Simulation summary

formula & space group & method & mean atomic volume [Å³ per atom] \\
\hline
Zr2CoAuSn2 & R3m & DFT (PBEsol) & 20 \\